First-principles data

[HSEsol] Sc3AlN4 in Cmmm, +1.6% biaxial strain in the (001) plane, other dimensions held: theoretical lowest direct bandgap = 1.306 eV
[DFT-PBE] ScIn2GaO6 in R3: theoretical lowest direct bandgap = 2.380 eV
[DFT-HSE06] ordered InAs0.5P0.5 in P-4m2, +2% uniaxial strain along [001]: theoretical lowest direct bandgap = 0.560 eV
[PBE0] calcite-type scandium borate: theoretical lowest direct bandgap = 6.973 eV
[GW (G0W0@PBE)] RbLaF4 in R-3m (remark: doubtful): theoretical lowest direct bandgap = 13.73 eV
[DFT-PBEsol] SnSi6Ge7 in R3, +1.6% biaxial strain in the (0001) plane, other dimensions held: theoretical lowest direct bandgap = 0.812 eV
[LAK] α-sodium molybdate, +1% uniaxial strain along [001], other dimensions held: theoretical lowest direct bandgap = 4.839 eV; vs measured: unstrained Na2MoO4 (Fd-3m): optical gap 4.57 eV (absorption edge from [F(R)hv]^2 plot, UV-Vis diffuse reflectance)
[DFT-PBE] ordered Sc0.5Al0.5N in R-3m: theoretical lowest direct bandgap = 1.555 eV